Computed values

Zr2Ni12Si7 in P-3, point defect Zn(Si) (6-fold site), site fraction 1/14 / r²SCAN / substitution energy 0.73 eV